Crystal  System  Method  Remark  Lowest defect formation energy over all sites, charge state +2 [eV]  Lowest defect formation energy over all sites, charge state 0 [eV]
oxygen vacancy point defect in non-crystalline InGaZnO₄  N = 168 atoms, sample 6, E_F − E_CBM = 0, with respect to ½O₂  HSE06 hybrid DFT  a learned potential made the glass; not checked against measurements  2.23  2.73